First-principles data

W₂MoN₃ in Imm2, orthorhombic, Imm2 chemical order, 42% hetero-pairs by DFT (LDA) (remark: doubtful: it includes the strain energy of another functional's geometry) -> relative energy vs. the Imm2 ordering with 50% heteroatomic pairs 0.846 meV atom⁻¹
Ta₃CN₂ in Imm2, orthorhombic, Imm2 chemical order, 33% hetero-pairs by SevenNet-l3i5 (machine-learned potential) -> relative energy vs. the Imm2 ordering with 50% heteroatomic pairs 22.13 meV atom⁻¹